DFT results

We ran LDA on rhombohedral In₃GaO₆ (space group R3) (remark: doubtful: it includes the strain energy of another functional's geometry) and found that its formation energy referenced to the R3̄c phases of Ga₂O₃ and In₂O₃ is 18.93 meV/atom.